Simulation summary

compound & space group & system & method & Sr displacement from the ideal lattice site, charge state +1 [Å] \\
\hline
cubic Y2O3 & Ia-3 & Sr on Y's site, on the 8a site with 6 O neighbours at a mean 2.28 Å & DD-RSH-CAM & 0.06 \\